Computed values

Q: What does hybrid DFT (HSE06) give for a neutral Pd interstitial in SrPd4Si2 (P42/mnm) (28-atom cell, from the pure elements) (remark: doubtful: it includes the strain energy of another functional's geometry)?
A: The defect formation enthalpy ΔHf is 1.71 eV.

Q: What does hybrid DFT (HSE06) give for Al2C (P-3m1)?
A: The average DOS within approximately ±0.2 eV of the Fermi level is 0.113 states/eV per atom.

Q: What does WC give for a thin (0001)-oriented layer of NbAu4 (~12 Å thick ({111} of the parent cubic lattice))?
A: The average DOS within approximately ±0.2 eV of the Fermi level is 0.496 states/eV per atom.

Task: estimate the PET-MAD-S 1.6+D3(BJ) (machine-learned potential) result for CsKC2 (Pnma).
Answer: V/N 26.5 A^3/atom

Task: estimate the r2SCAN+D3(BJ)-ATM result for substitutional Te on the As site (TeAs) (next to 1 Ga and 3 In) in In2GaAlAs4 (Pm) (on 1 of 16 sublattice sites).
Answer: computed maximum gap around the Fermi energy 0.491 eV and computed highest occupied to lowest unoccupied eigenvalue gap 0.000 eV

Task: estimate the hybrid DFT (HSE06) result for NbIr3 (Pm-3m).
Answer: average DOS within approximately ±0.4 eV of the Fermi level 0.259 states/eV per atom

Task: estimate the DFT (PBEsol) result for substitutional Ge on the Ni site (GeNi) in FePt2Ni (P4/mmm) (on 1 of 8 sublattice sites).
Answer: energy of substitution -0.22 eV

Task: estimate the hybrid DFT (HSE06) result for Pb substituting for In in MnRh2In (Fm-3m) (1 in 8) (remark: not the ground state; doubtful).
Answer: total spin moment ms of the cell 39 μ_B

Q: What does SG4 give for a thin (100)-oriented layer of ThPd2Ge2 (around 8 Å in thickness)?
A: The average DOS within approximately ±0.2 eV of the Fermi level is 0.751 states/eV per atom.

Q: What does DFT (r2SCAN) give for Zr substituting for Ti in TiAl2 (I41/amd) (1 in 8)?
A: The energy of substitution is -0.08 eV.

Q: What does hybrid DFT (HSE06) give for a (0 1 0) slab of CsAsH2 (Cm) (5.9 Å thick film)?
A: The computed energy gap is 2.49 eV.

Q: What does optPBE-vdW give for ZnSn4 (C2/c)?
A: The average DOS within approximately ±0.4 eV of the Fermi level is 0.478 states/eV per atom.

Task: estimate the AM05 result for substitutional Fe on the Ir site (FeIr) in IrGe4 (P3121) (on 1 of 6 sublattice sites).
Answer: average DOS within approximately ±0.4 eV of the Fermi level 0.265 states/eV per atom

Task: estimate the DFT (PBEsol) result for substitutional La on the K site (LaK) in potassium niobate (KNbO3) (Pm) (on 1 of 6 sublattice sites).
Answer: lattice parameter a 3.998 Å, cell parameter along the b axis 3.987 Å, unit-cell edge length c 3.995 Å, average distance from the dopant site to its 12 nearest neighbors 2.738 Å and relative change in volume per atom -0.633 %

Task: estimate the r2SCAN+D3(BJ)-ATM result for BaVRuO6 (P312) (remark: not the ground state; doubtful: it includes the strain energy of another functional's geometry).
Answer: formation energy from the elements -2.19 eV per atom

Q: What does DFT (r2SCAN) give for Hf2Fe2IrRhIn2 (P-4m2)?
A: The V/N is 15.9 A^3/atom.

Q: What does DFT (r2SCAN) give for Zr substituting for Hf in HfTaAl4 (F-43m) (1 in 4)?
A: The average DOS within approximately ±0.4 eV of the Fermi level is 0.437 states/eV per atom.

Task: estimate the SOGGA result for Ba2NdCu2NbO8 (P4/mmm).
Answer: average DOS within approximately ±0.4 eV of the Fermi level 0.494 states/eV per atom, spin polarization near the Fermi level 74.13 % and maximum atom-resolved spin moment 2.628 μ_B
Experimentally, Ba2NdCu2NbO8 (phase not stated) has an ordered moment of 0.74 μB (powder, for Nd, along c, saturation moment, neutron diffraction).

Task: estimate the rMS-RPBEl result for In3AlPSb3 (Pmm2).
Answer: computed maximum gap around the Fermi energy 0.241 eV and computed highest occupied to lowest unoccupied eigenvalue gap 0.241 eV

Q: What does HSE12 give for a (110) film of La3RhAu (about 12 Å thick (on the ordered crystal's own axes))?
A: The computed energy gap is 0.00 eV.

Q: What does hybrid DFT (HSE06) give for substitutional Pd on the Au site (PdAu) (next to 8 Au and 4 Cu) in Au4Cu (I4/mmm) (on 1 of 20 sublattice sites) (remark: doubtful: the k-mesh, or the interpolation on it, may be too coarse)?
A: The average DOS within approximately ±0.4 eV of the Fermi level is 0.213 states/eV per atom.

Q: What does hybrid DFT (HSE06) give for Mo3W3Ir4Ni2 (Imm2)?
A: The computed energy gap is 0.00 eV.

Task: estimate the DFT (PBEsol) result for the neutral Au vacancy (VAu) (site 2 of 3) in Ba3Au4 (R-3) (Au-rich environment, 28 atoms per supercell).
Answer: defect formation enthalpy ΔHf 0.62 eV

Q: What does hybrid DFT (HSE06) give for a (11-20) slab of WRuNiSi3 (R3m) (5.8 Å thick film)?
A: The computed energy gap is 0.00 eV.